Task: estimate the r2SCAN on HSE06 geometries result for a S–C defect pair (SO–CSi) in alpha-quartz SiO2 in P3_221 (charge +1, spin 1/2, about C1 symmetry, nucleus: Si with 3 O at 1.61 Å and 1 S at 2.09 Å, 2.09 Å from the atom with the most spin) (remark: the isotropic part lacks core polarization).
Answer: ²⁹Si isotropic hyperfine coupling constant 30.1 MHz and anisotropic part b of the silicon-29 hyperfine interaction (where A∥ = a + 2b) 0.58 MHz

Q: What does r2SCAN+rVV10 give for the band of the antisymmetric C-H stretch of CH3 bonded to N (2 modes per cell) at the reacting site after the step SiMe3(NMe2) → SiMe3* + NMe2* on clean germanium (100) surface with p(2×2) dimer buckling (1.3 nm² cell) (remark: the product may have lower forms)?
A: The harmonic wavenumber of the lowest mode in the band is 3062 cm^-1 and the harmonic wave number of the uppermost mode in the band is 3078 cm^-1.

Q: What does HSE06 ΔSCF on r2SCAN+rVV10 geometries give for an O atom (in C2H3O2; bonded to C; accepting an H bond from N) of reacted acetic acid (split into C2H3O2 (on Si) and H (on N)) on a-Si3N4 whose surface holds 4.3 F and 4.3 NH per nm² (coverage 0.86 per nm²) (remark: not checked against measurements; one small patch, and a learned potential made the glass; the surface is metastable, as it has a lower form; other products may be lower)?
A: The EB(O 1s) − EB(O 1s, O bonded to C in AcOH gas) is -1.13 eV.

Q: What does RPBE//r2SCAN+rVV10 give for the removal of one surface atom as TaCl5(g) on Ta(110) surface carrying 6.5 adsorbed chlorine atoms per nm², with no termination before adsorption (0.92 nm² cell) (remark: not checked against measurements; an upper bound)?
A: The E_rem, lowest value among the sites found, any ligands sourced from the surface is 7.05 eV.

Q: What does r2SCAN give for a Ge–C defect pair (GeZr–CO) in monoclinic ZrO2 (charge +4, at a 3-fold site of O, C1 symmetry, atom: the defect's C, with 2 O, 1 Ge and 1 Zr as neighbours)?
A: The on-site force constant along the stiffest axis (all other atoms fixed) is 71.8 eV/Å², the intermediate principal value of the onsite force-constant tensor Φii (all other atoms clamped) is 61.4 eV/Å² and the self-force constant along the softest principal axis with the rest of the lattice frozen is 12.6 eV/Å².

Q: What does optB86b-vdW on r2SCAN geometries give for Cr in solid solution in Zr in P6_3/mmc (remark: the same calculation in r2SCAN missed its lab check on differences between solutes)?
A: The equilibrium Ea for diffusion via vacancies, from the ground-state site is 2.93 eV.

Q: What does r2SCAN+rVV10 give for the reaction Ti-O + H2 → Ti-H + H-O of one molecule with one Ti-O bond in glassy SrTiO3 (at one 1.79 Å bond picked for a low transition state, with the attacked Ti bonded to 5 O, and the leaving O to 1 Ti and 3 Sr at angles of 108°, 119° and 131° to the bond, at the transition state) (remark: a learned potential made the glass; other bonds change too; reducing the cations instead may be far more favourable; the attacked bond doesn't fully break)?
A: The q_Bader(attacked Ti) is 2.20 e, the leaving O Bader charge is -1.29 e, the q_Bader(attacking H of the molecule) is -0.42 e and the net Bader charge on the transferring H is 0.34 e.

Task: estimate the HSE06 (partly with r2SCAN force constants) + T-matrix and Boltzmann transport result for a substitutional Ca dopant (CaC) in cubic diamond (C) (neutral, 1e20 defects/cm³) (remark: the same calculation in r2SCAN missed its lab check; rough, as its electronic state depends on the k-points).
Answer: defect contribution to the mean phonon scattering rate at 4 THz 1.5 ns⁻¹, defect contribution to the mean phonon scattering rate at 6 THz 69 ns⁻¹, defect contribution to the mean phonon scattering rate at 8 THz 190 ns⁻¹, defect contribution to the mean phonon scattering rate at 12 THz 160 ns⁻¹, defect contribution to the mean phonon scattering rate at 16 THz 160 ns⁻¹ and defect contribution to the mean phonon scattering rate at 24 THz 140 ns⁻¹

Q: What does r2SCAN ΔSCF on HSE06 geometries give for a Si atom (bonded to 1 O at 1.64 Å, 1 Cl at 2.04 Å and 2 Si at 2.36 to 2.37 Å; bonded to the added Cl; 0.5 Å into the Si from the Si/SiO2 interface at the channel's lower face) at a Si dangling bond (backed by two Si and one O) with added Cl (charge 0; 0.4 Å into the amorphous SiO2 from the Si/SiO2 interface at the channel's lower face) in a stack of La-doped HfO2/SiO2 on Si(001) (remark: atoms' shifts narrowly missed their lab check; one small model of the interface; the frozen core made Si's shifts 12% too large in test molecules)?
A: The ΔBE (Si 2p, same atom, with defect minus without) is 0.63 eV.

Task: estimate the DD-PBE0 on HSE06 geometries result for a N–Fe defect pair (N_i–Fe_Ga) in wurtzite GaN (charge +2, spin 2, about C1 symmetry, nucleus: Ga with 4 N at 1.93 to 1.97 Å, 3.19 Å from the atom with the most spin) (remark: may be spin-contaminated; the isotropic part lacks core polarization).
Answer: ⁶⁹Ga isotropic hyperfine coupling 9.14 MHz and axial hyperfine coupling constant b of ⁶⁹Ga (with A∥ = a + 2b) 1.27 MHz

Q: What does r2SCAN+rVV10 give for a surface O atom (bonded to O and 2 Ti; 1.3 Å below the adsorbate-free surface's top heavy atom) beside reacted F2 (split into 2 × F (on Ti)) on hydroxyl-covered anatase TiO2(001) with a terminal OH density of 4.7 × 10¹⁴ cm⁻² (coverage 0.78 per nm²) (remark: the real surface's full reconstruction is left out; other products may be lower)?
A: The d_O-O is 1.45 angstrom, the smallest bond length d(O–Ti) is 1.94 angstrom and the distance from O to its farthest bonded Ti neighbor is 2.00 angstrom.

Q: What does PBEsol ΔSCF on r2SCAN+rVV10 geometries give for an F atom (in F3S, which has no bond to the surface; bonded to S; one of 3 alike) of reacted SF4 (split into F3S (with no bond to the surface) and F (on Hf)) on fluorinated (-111) face of monoclinic-phase HfO2 carrying 18.3 fluorine atoms per square nanometer (coverage 0.76 per nm²) (remark: not checked against measurements; the surface is metastable, as it has a lower form; other products may be lower)?
A: The F 1s core-electron binding-energy shift relative to molecular SF4 in the gas phase, F bound to S, mean over 4 atoms is 1.80 eV.

Task: estimate the one-shot HSE06 on r2SCAN+rVV10 orbitals and geometries result for a free-standing (001) slab of polar orthorhombic (Pca21) ZrO2 with 6 cation layers (polar axis c, 1×2 cell, with 2 × (OH⁻ added on the positive face and H⁺ added on the negative face), doped with 1 Ca for Zr and 1 O vacancy per 53 Å² cell, dopants in the middle layers) (remark: not checked against measurements; includes a rearrangement of a face).
Answer: Ca solution energy with rock-salt CaO as the Ca source and monoclinic ZrO2 as the sink -0.259 eV per Ca

Task: estimate the LAK on r2SCAN geometries result for a Zn atom (bonded to 4 O; 3.07 Å from the defect) at an O vacancy holding one H (charge +1; as H on metal; the missing O was bonded to 1 Ga and 3 Zn; nearest metals Ga at 1.8 Å, Zn at 2.0 Å, Zn at 2.3 Å, Zn at 3.1 Å and Ga at 3.4 Å) in amorphous Ga-Zn oxide (Ga:Zn = 1:2) (remark: such values missed their lab check; a learned potential made the glass; includes a lasting rearrangement of the glass).
Answer: zinc-67 quadrupolar coupling C_Q 12.0 MHz

Task: estimate the HSE06 ΔSCF on r2SCAN+rVV10 geometries result for a Cl atom (in Cl4Ta; bonded to Ta) of reacted TaCl5 (split into Cl4Ta (on Ga and O) and Cl (on Ga)) on bare (010)-oriented β-Ga2O3 surface (coverage 0.73 per nm²) (remark: not checked against measurements; the surface is metastable, as it has a lower form; other products may be lower).
Answer: Cl 2p3/2 core-electron binding-energy shift relative to molecular TaCl5 in the gas phase, Cl bound to Ta, mean over 5 atoms -1.52 eV

Q: What does r2SCAN+rVV10 give for one H2O molecule in amorphous Y2Si2O7 (at one cell's bottleneck, in a ring of 3 Y, 3 Si and 6 O atoms, centred 1.95 Å from the nearest atom of the undisturbed glass, closest contact H to O 1.47 Å, at the transition state) (remark: a learned potential made the glass; for the intact gas, which may also react with the glass; a lower path may be missing)?
A: The rigid-host harmonic ω_max of the guest is 3520 cm^-1, the 2nd highest harmonic vibrational wavenumber of the guest in the rigid glass is 2990 cm^-1, the guest harm. vib. freq. (3rd highest, glass fixed) is 1510 cm^-1, the 4th highest harmonic vibrational wavenumber of the guest in the rigid glass is 1000 cm^-1, the 5th highest harmonic vibrational wavenumber of the guest in the rigid glass is 750 cm^-1 and the 6th highest harmonic vibrational wavenumber of the guest in the rigid glass is 610 cm^-1.

Task: estimate the r2SCAN result for an O atom (bonded to 2 In and 2 Zn; 2.47 Å from the defect) at an O vacancy holding two H (charge 0; as two H on metals; the missing O was bonded to 3 In and 1 Zn; nearest metals Zn at 2.3 Å, In at 2.3 Å, In at 2.4 Å, In at 2.5 Å and In at 3.0 Å) in amorphous In-Ga-Zn-O (In:Ga:Zn = 1:3:6) (remark: not checked against measurements; a learned potential made the glass; with the core hole its sign may differ).
Answer: initial-state O 1s binding energy relative to the average for oxygen in the defect-free film 0.17 eV and initial-state ΔBE(O 1s) vs. the same atom without the defect -0.27 eV

Task: estimate the PBEsol result for the band of the up-and-down vibration of H bonded to three Ru (mixed with the in-plane vibration of H bonded to three Ru; 3 modes per cell) at the reacting site before the step SiH2* → SiH* + H* (earlier: SiH4 dissociates at its bond to H, then the fragment gives H to the face) on pristine Ru(0001) (1.0 nm² cell) (remark: such values missed their lab check in r2SCAN+rVV10; one H had left the Si atom beforehand, which the equation doesn't show).
Answer: harmonic vibrational frequency (intensity-weighted average) 1287 cm^-1

Task: estimate the harmonic transition-state theory on rev-vdW-DF2 result for the reaction NiCl2* → NiCl* + Cl* on Al/Ni-terminated NiAl(110) precovered with 7.5 CH3 per nm² (0.94 nm² cell) (remark: this method missed its lab check on clean surfaces' barriers; the layer rearranges into a lower form than its reference; an adsorbed state may be short-lived; the layer has a lower arrangement that the search missed; the saddle has no imaginary mode on a rigid slab; the layer rearranges into a higher form than its reference, and a lower one may exist; the barrier may be too low, as DFT didn't follow the whole path).
Answer: lg(k_rev/s⁻¹) at 300 °C, site-normalised, unit coverages -0.6

Q: What does harmonic transition-state theory on r2SCAN+rVV10//rev-vdW-DF2 give for the ligand detachment step Pt(CH3C(O)CHC(CH2)O)(CH3COCHCOCH3)* → Pt(CH3COCHCOCH3)* + CH3C(O)CHC(CH2)O* on Pt(111) (acac: acetylacetonate) (remark: the same calculation in rev-vdW-DF2 missed its lab check on barriers; DFT didn't follow the whole path; the saddle is mainly another motion than the bond's breaking)?
A: The log10(kf/s⁻¹) at 200 °C is 3.4, the log10(kf/s⁻¹) at 300 °C is 5.5, the log10(kf/s⁻¹) at 400 °C is 7.0 and the lg(k_rev/s⁻¹) at 300 °C, site-normalised, unit coverages is 8.0.

Task: estimate the r2SCAN result for Mo at the Σ27 (115) symmetric tilt grain boundary (tilt axis [1-10]) in fcc Cu (substituting for Cu 2.6 Å from the boundary plane, one solute atom per 1.00 nm²) (remark: this method missed its lab check).
Answer: solute binding energy relative to a substitutional site in bulk Cu, negative if bound -0.04 eV

Q: What does rev-vdW-DF2 give for an adatom of Ag on free-standing monolayer 1T-HfS2?
A: The equilibrium charge state at midgap is 1 e.

Q: What does PBEsol ΔSCF on r2SCAN+rVV10 geometries give for a Cl atom (bonded to Si, and to Al of the surface) of intact adsorbed SiMe3Cl on AlN(0001) with 3/4 ML of F (1 ML = one per top-layer Al atom) (coverage 1.00 per nm²) (remark: not checked against measurements; the slab has an unscreened polarization field; at best metastable, as a reacted form is lower; a bond of the surface opens)?
A: The Cl 2p3/2 XPS chemical shift from Cl bound to Si in gas-phase chlorotrimethylsilane (TMSCl) is 1.27 eV.

Task: estimate the DD-PBE0 on HSE06 geometries result for W on Hf's site next to interstitial H in HfZrO4 in Pc (polar orthorhombic phase, Hf and Zr in alternate (001) planes, charge +1, spin 1, about C1 symmetry, nucleus: W with 7 O at 2.03 to 2.21 Å and 1 H at 2.41 Å, part of the defect and with the most spin).
Answer: spin density integrated over the atom's Voronoi cell 1.504 electrons

Q: What does LAK on r2SCAN geometries give for an O atom (bonded to 3 In; to 4 In without the defect; 2.80 Å from the defect) at an O vacancy (charge +2; the missing O was bonded to 2 In and 1 Ga; nearest metals In at 2.0 Å, In at 2.3 Å, Ga at 2.5 Å, In at 3.1 Å and In at 3.4 Å) in amorphous In-Ga-Zn oxide (In:Ga:Zn = 2:1:1) (remark: such values missed their lab check; a learned potential made the glass; includes a lasting rearrangement of the glass)?
A: The ¹⁷O quadrupole coupling C_Q (eQV_zz/h) is 3.53 MHz.

Q: What does binary-encounter-Bethe (BEB) theory on Hartree-Fock orbitals with an ωB97M-V threshold give for gaseous Zr(NH2)2 (name: diamidozirconium) (remark: not checked against measurements; its ionization threshold is unsure; a ground state's spin is unsure; spin-contaminated)?
A: The k_ion (Maxwellian electrons, kBT = 2 eV) is 2.3e-15 m³/s and the k_ion (Maxwellian electrons, kBT = 3 eV) is 9e-15 m³/s.

Q: What does LC-ωPBE-D3(BJ)/SMD//B3LYP-D4 give for the GeH(SiH3)(OH)-SiH3 + HF2⁻ + NH4⁺ reaction (aqueous, Ge-Si cleavage, SiGe cluster model) (3 further explicit waters, etchant at 1 mol/L, its parts already together, an alternative to the lowest path found, direct path with no adduct) (remark: this method missed its lab check; ωB97M-V's barriers for Ge and SiGe are far above those from measured etch rates)?
A: The effective activation Gibbs energy at 25 °C (maximum rise above the lowest preceding minimum, reactants included) is 165.0 kJ mol⁻¹.

Task: estimate the PBEsol on rescaled r2SCAN geometries result for P at an interstitial site (P_i) in TaN in P-6m2 (most stable site, P takes a site of N and pushes that atom out, P next to 1 N and 6 Ta, host N displaced off the lattice sites, P taken from PH3 with release of H2) (remark: not checked against measurements; the small cell strains the interstitial, raising its energy).
Answer: energy of solution ΔE_sol (ZPE not included) 7.11 eV and solution energy including r2SCAN zero-point energy 6.97 eV

Q: What does PBEsol (partly with r2SCAN force constants) + T-matrix give for Zr on the Al site (ZrAl) in sapphire (Al2O3) (charge +1) (remark: not checked against measurements; the defect's scattering is probably a little low; a charged defect's resonance can depend on the cell's size)?
A: The first (lowest) phonon-scattering resonance frequency, from phase shifts, whether sharp or broad is 4.0 THz.

Q: What does PBEsol ΔSCF on r2SCAN+rVV10 geometries give for a Ga atom (in C2H6Ga; bonded to 2 C, and to 2 O of the surface) of the adsorbed product of the step O-H* + GaMe3 → O-GaMe2* + CH4 on hydroxylated rutile SnO2(110) slab, 4.7 terminal OH and 4.7 μ-OH per nm² (coverage 0.78 per nm²) (remark: its lab check passed, but had no case like this; its calibration, in a metal, may not carry over; the product may have lower forms)?
A: The Ga 2p3/2 core-level binding energy (CLBE, from the surface's pre-adsorption vacuum level, aligned to one measured peak) is 1122.07 eV.

Q: What does PBE0-D3(BJ)//ωB97X-D3(BJ) give for an intermediate of the gas-phase ligand exchange ScCp3 + AlCl3 → ScCp2Cl + AlCpCl2 (singlet, with both the old and the new bonds) (remark: not checked against measurements)?
A: The enthalpy minus the summed enthalpies of the isolated reactants, all at 298 K is -161.5 kJ mol⁻¹.

Q: What does DD-RSH-CAM give for Mo at an interstitial site (Mo_i) in Al7BN8 in Cm (an ordered alloy) (remark: a lower state may be missing; less sure for a partly filled d or f shell; this method missed its lab check)?
A: The (0/−) charge transition level above the VBM is 4.68 eV and the (0/−) charge transition level below the CBM is 1.22 eV.